DFT results

Compound  Symmetry  Case  experimental value  Method  Theoretical lowest direct bandgap [eV]
ordered KSn0.5Ge0.5Cl3  No. 6  +1.5% biaxial strain parallel to (100)  -  PBEsol+D3(BJ)  3.052
zinc-blende ZnSe  No. 216  -  band gap = 2.6 eV (0 K)  GGA-PBEsol  1.237
ordered Mg0.5Zn0.5Te  No. 115  +3% biaxial strain parallel to (001)  -  GGA-PBEsol  1.294
ZrSiO4 (zirconium silicate)  No. 65  -  -  HSE06@PBE  3.345